First-principles data

r²SCAN with spin-orbit coupling run on Fe5OsBe4Si6 in P4/mmm finished: band gap by r2SCAN with spin-orbit coupling = 0.00 eV
r²SCAN with spin-orbit coupling run on Bi2Te3 in P63/mmc finished: band gap by r2SCAN with spin-orbit coupling = 0.30 eV
r²SCAN with spin-orbit coupling run on LaAsTe in Pnma finished: band gap by r2SCAN with spin-orbit coupling = 0.20 eV
r²SCAN with spin-orbit coupling run on GeSe in Cmcm finished: band gap by r2SCAN with spin-orbit coupling = 0.00 eV